First-principles data

With DFT-HSE06, we obtain for a near-interface Si dangling bond backed by three O, SiO2 on Si(001) (3.1 Å into the amorphous SiO2 from interface 1, total charge 0, reaction: Si• + HF → Si-F + H) (remark: one path at one site in one model; the products have a lower arrangement; not checked against measurements) an energy of the final state relative to the neutral dangling bond alone and HF in the gas of -1.05 eV.